Calculated properties

ZnCuRhLa [R3m, #160]; MACE-MPA-0 (machine-learned potential); lowest optical phonon at the zone centre (negative if imaginary): 61.93 cm⁻¹
Mg2CaS3 [P-3m1, #164]; N12; lowest optical phonon at the zone centre (negative if imaginary): 122.1 cm⁻¹; mean electronic relative permittivity: 5.250; long-wavelength refractive index (mean over directions): 2.291; birefringence (extraordinary less ordinary index): 0.009
Zn2Be2MgS5 [R3m, #160]; SevenNet-l3i5 (machine-learned potential); lowest optical phonon at the zone centre (negative if imaginary): 48.34 cm⁻¹
IrIn3 [Cmcm]; PET-OMAD-S (machine-learned potential); lowest optical phonon at the zone centre (negative if imaginary): 62.21 cm⁻¹
Al2GaAs3 [Cmc21, #36]; GGA-PBEsol; lowest optical phonon at the zone centre (negative if imaginary): 61.12 cm⁻¹
CuCo4 [R-3m, #166]; GGA-PBEsol; lowest optical phonon at the zone centre (negative if imaginary): 86.29 cm⁻¹
SnCuPd [I4/mmm, #139]; PET-MAD-S 1.6 (machine-learned potential); lowest optical phonon at the zone centre (negative if imaginary): 75.17 cm⁻¹
Al2RhNb [P4/mmm, #123]; GGA-PBEsol; lowest optical phonon at the zone centre (negative if imaginary): 142.7 cm⁻¹
Cs3H2F [Immm, #71]; GGA-PBEsol; lowest optical phonon at the zone centre (negative if imaginary): 38.21 cm⁻¹
MoIr2Co [I4/mmm]; GGA-PBEsol; lowest optical phonon at the zone centre (negative if imaginary): 133.6 cm⁻¹
Ba3In2Ge2 [Immm]; GGA-PBEsol; lowest optical phonon at the zone centre (negative if imaginary): 41.60 cm⁻¹
RhIrLaAs2 [P4/nmm, #129]; MACE-MPA-0 (machine-learned potential); lowest optical phonon at the zone centre (negative if imaginary): 51.01 cm⁻¹
Zn3HgCdSe5 [Imm2, #44]; GGA-PBEsol; lowest optical phonon at the zone centre (negative if imaginary): 25.62 cm⁻¹
Y2AuSi2 [P4/mbm]; PET-OMAD-S (machine-learned potential); lowest optical phonon at the zone centre (negative if imaginary): 53.44 cm⁻¹
Zn3WZr4 [P4/mmm, #123]; GGA-PBEsol; lowest optical phonon at the zone centre (negative if imaginary): 68.88 cm⁻¹
CdPb3SSe3 [Imm2, #44]; rVV10; lowest optical phonon at the zone centre (negative if imaginary): 25.79 cm⁻¹